DFT results

SnGeF₆ [P3] | r²SCAN | mass density 4.38 g/cm^3 | E_coh per atom 4.11 eV atom⁻¹